| compound | system | theory | remark | BE(Zr 3d5/2) relative to E_vac of the surface prior to adsorption (single-line experimental calibration) [eV] |
|---|---|---|---|---|
| clean monoclinic ZrO2(-111) surface | surface Zr atom (bonded to 6 O, and to As of the adsorbate; 1.1 Å below the adsorbate-free surface's top heavy atom) beside intact adsorbed AsH3, θ = 0.75 nm⁻² | r2SCAN ΔSCF on r2SCAN+rVV10 geometries | its lab check passed, but had no case like this; its calibration, in a metal, may not carry over; less sure for a transition metal in a compound | 186.86 |